Crystal & Space group & System & Method & Distance from the Si atom to its nearest neighbour, Zn (charge 0) [Å] & Displacement of the Si atom from the lattice site (charge 0) [Å] & Distance from the Si atom to its nearest neighbour, Zn (charge -1) [Å] & Displacement of the Si atom from the lattice site (charge -1) [Å] & Distance from the Si atom to its nearest neighbour, Zn (charge -2) [Å] & Displacement of the Si atom from the lattice site (charge -2) [Å] \\
\hline
S$_3$SeZn$_4$ & P-43m, No. 215 & Si$_\text{S}$, an ordered alloy & DD-RSH-CAM & 2.45 & 0.00 & 2.36 & 0.02 & 2.30 & 0.02 \\